First-principles data

We ran DFT (r2SCAN) on Ir3Ba2O8 (#12) and found that its formation energy from the elements is -1.57 eV atom⁻¹.